First-principles data

Calculations on Mg2PtPd3 (space group Cmmm, no. 65) with HSE06 (remark: doubtful: it includes the strain energy of another functional's geometry) yield a ΔEf of -0.72 eV per atom.

With HSE06, we obtain for CaAuSb (space group P63mc, no. 186) (remark: doubtful: it includes the strain energy of another functional's geometry) a ΔEf of -0.88 eV per atom.

Calculations on In2AlN2As (space group Imm2, no. 44) with rev-vdW-DF2 (remark: doubtful: it includes the strain energy of another functional's geometry) yield a ΔEf of -0.30 eV per atom.

With r2SCAN+rVV10, we obtain for Rb2MgZn2Se4 (space group C2/m, no. 12) a ΔEf of -1.20 eV per atom.

Calculations on ScGaAl8N10 (space group C2/m, no. 12) with r2SCAN+rVV10 (remark: doubtful: it includes the strain energy of another functional's geometry) yield a ΔEf of -1.48 eV per atom.

Calculations on SrGe2I6 (space group C2/m, no. 12) with MS2 (remark: doubtful: it includes the strain energy of another functional's geometry) yield a ΔEf of -0.89 eV per atom.

With HSE06, we obtain for CsFeF4 (space group P4/nmm) (remark: not the ground state; doubtful: it includes the strain energy of another functional's geometry) a ΔEf of -2.79 eV per atom.

With PBEsol, we obtain for Ti4Ni3Ag5Al4 (space group P-43m, no. 215) a ΔEf of -0.27 eV per atom.

Calculations on Ba3Sr3ZrO8 (space group C2/m, no. 12) with rSCAN (remark: doubtful: it includes the strain energy of another functional's geometry) yield a ΔEf of -3.09 eV per atom.

Calculations on Th2NBiO (space group I-4m2, no. 119) with mBEEF (remark: doubtful: it includes the strain energy of another functional's geometry) yield a ΔEf of -2.25 eV per atom.

Calculations on hexagonal molybdenum disilicide with rSCAN yield a ΔEf of -0.43 eV per atom. In the lab, MoSi2 (I4/mmm) shows a formation enthalpy of -134 kJ/mol (298 K).

Calculations on Zn2InSb2 (space group P-3m1) with SevenNet-0 (machine-learned potential) yield a ΔEf of -0.03 eV per atom.

Calculations on Bi4O4TeS (space group Cmmm, no. 65) with mBEEF (remark: doubtful: it includes the strain energy of another functional's geometry) yield a ΔEf of -0.89 eV per atom.

With r²SCAN, we obtain for TaMoSi (space group P-62m, no. 189) a ΔEf of -0.57 eV per atom.

With r2SCAN+rVV10, we obtain for Mo4Ru6CoNi (space group Cm, no. 8) (remark: doubtful: it includes the strain energy of another functional's geometry) a ΔEf of 0.16 eV per atom.

With MACE-MPA-0 (machine-learned potential), we obtain for CdHgZn2Sn4Sb8 (space group C2, no. 5) a ΔEf of 0.00 eV per atom.